Computed values

Q: What does r²SCAN-D4/SMD//B3LYP-D4 with no outer waters give for the complexation equilibrium [CoCl(H<sub>2</sub>O)<sub>5</sub>]²⁺ + Cl⁻ ⇌ [CoCl<sub>2</sub>(H<sub>2</sub>O)<sub>4</sub>]⁺ + H<sub>2</sub>O in water (remark: the same calculation in ωB97M-V/SMD missed its lab check; the method's mean absolute error on like measurements is 8.8 log units; a closed shell was kept, though an open one is lower)?
A: The log10 of the stability constant at 25 °C is 11.1.

Task: estimate the transition-state theory on r²SCAN+rVV10 result for the reaction NH2* + aniline → NHPh* + NH3 on a-Si<sub>2</sub>N<sub>2</sub>O (NH<sub>2</sub>: 1.7 nm⁻², OH: 3.4 nm⁻², NH: 3.4 nm⁻²) (1.18 nm² periodic slab, gas held at 10 Pa) (remark: this method missed its lab check on sticking probabilities; a lower path may exist; its edge-sharing tetrahedra may be unusually reactive; one patch of a glass that a learned potential made; the slab has a lower form).
Answer: common logarithm of the net per-site reaction rate in s⁻¹ at 150 °C, competition from other reactions ignored -10.7, common logarithm of the net per-site reaction rate in s⁻¹ at 250 °C, competition from other reactions ignored -9.0, common logarithm of the net per-site reaction rate in s⁻¹ at 350 °C, competition from other reactions ignored -7.8 and common logarithm of the net per-site reaction rate in s⁻¹ at 450 °C, competition from other reactions ignored -6.9